First-principles data

formula, system, functional, length of the shortest adsorbate-to-surface N-Nb bond [Å]
NH3 adsorbed on bare Nb(110), "coverage 0.81 per nm², intact", RPBE, 2.40